Q: What does hybrid DFT (HSE06) give for the neutral silicon vacancy (site 5 of 7) in Si7C4Ge3 (space group P1, no. 1) (28-atom cell)?
A: The density of states within about 0.4 eV of the Fermi energy is 0.118 states/eV per atom.

Q: What does DFT (r2SCAN) give for neutral arsenic on the phosphorus site (site 2 of 2) in In3PAsSb (space group Pmm2, no. 25) (24-atom cell)?
A: The average outward breathing displacement of the defect's nearest neighbours is 0.057 Å and the max. displacement of host atoms is 0.060 Å.